Calculated properties

* orthorhombic GaAg3Ba (Imma, orthorhombic): DFT-r2SCAN absorption cross section per particle volume (C_abs/V) for a small sphere immersed in water, 400 to 700 nm 27 μm²/μm³, absorption cross section per particle volume (C_abs/V) for a small sphere immersed in water, 700 to 1350 nm 6.4 μm²/μm³